1. Ba2 Cl6 Li1 Rb1 (space group P4/mmm, tetragonal), at a pressure of 3 GPa: hybrid DFT (HSE06) calculated smallest direct gap 5.046 eV
2. Al1 As3 Ga2 (space group Imm2, orthorhombic), [010] axis strained uniaxially by +3%: PET-OMAD-S (machine-learned potential) energy relative to the unstrained cell 5.770 meV/atom, uniaxial stress, positive in tension 2.682 GPa
3. Gd2 O3 (space group Ia-3, cubic): DFT (r2SCAN) electron effective mass 0.58 electron masses
4. K2Fe2O3 (space group I213): PBE+U magnetic moment 0.0 μB per atom
5. Fe (space group Fm-3m, cubic), +3% biaxial strain parallel to (110): MACE-MPA-0 (machine-learned potential) energy relative to the unstrained cell 4.286 meV/atom, mean in-plane stress, positive in tension 0.992 GPa
6. Bi3 Ge1 Sb1 Se7 (space group P3m1, trigonal): rev-vdW-DF2 formation energy -0.4 eV per atom
7. tetragonal PbTiO3 (space group P4mm, tetragonal), [001] axis strained uniaxially by +0.8%: DFT (PBE) lowest optical phonon at the zone centre (negative if imaginary) 94.30 cm⁻¹, mean electronic relative permittivity 6.108, long-wavelength refractive index (mean over directions) 2.471, birefringence (extraordinary less ordinary index) -0.061; vs experiment: unstrained PbTiO3 (P4mm): electronic permittivity = 7 (300 K); unstrained PbTiO3 (tetragonal, P4mm): refractive index = 2.75 (at 589 nm)
8. F2 Ge1 (space group Pnma, orthorhombic), +1.5% biaxial strain parallel to (001): MACE-MPA-0+D3(BJ) (machine-learned potential) energy relative to the unstrained cell 0.756 meV/atom, mean in-plane stress, positive in tension 0.453 GPa
9. antifluorite K2Te, +6.75% [001]/[110] shear strain: GW (G0W0 from PBE) calculated band gap 3.9 eV
10. PtPdHg2 (space group C2/m): PET-OMAD-S (machine-learned potential) shear modulus (Hill average) 31.96 GPa, Young's modulus (Hill average) 89.14 GPa, Poisson's ratio (Hill average) 0.395, longitudinal speed of sound in a polycrystal 3.307 km/s, transverse speed of sound in a polycrystal 1.380 km/s, elastic Debye temperature 179.4 K
11. N1 Zr3 (space group R-3c, rhombohedral): BLYP (remark: without LO-TO splitting) highest zone-center phonon 460 cm⁻¹
12. Cu5 In3 O4 (space group Cm, monoclinic): MACE-MPA-0 (machine-learned potential) lowest optical phonon at the zone centre (negative if imaginary) -82.39 cm⁻¹